First-principles data

BeZn3S4 (space group I-42m), (100) surface, 5.2 Å film by vdW-DF2 (remark: doubtful: it includes the strain energy of another functional's geometry) -> E_surf 1.22 J m⁻²
Rh₆CuAl₅(010) (space group Cmmm), 6.3 Å thick by SOGGA (remark: doubtful: it includes the strain energy of another functional's geometry) -> E_surf 2.48 J m⁻²
MgZn₄Se₅(100) (space group I-4), 4.5 Å thick by BEEF-vdW (remark: doubtful: it includes the strain energy of another functional's geometry) -> E_surf 0.56 J m⁻²
Mg2PdSn2 (space group I41/amd), (001) surface, 9.8 Å film by sX-LDA (remark: doubtful: it includes the strain energy of another functional's geometry) -> E_surf 0.84 J m⁻²